Simulation summary

According to hybrid DFT (HSE06), CsPaGeO5 (C2/c) has a calculated band gap of 5.0 eV. According to hybrid DFT (HSE06), Ni₂Fe₃WP₆O₂₄ (No. 146) has a calculated band gap of 2.0 eV.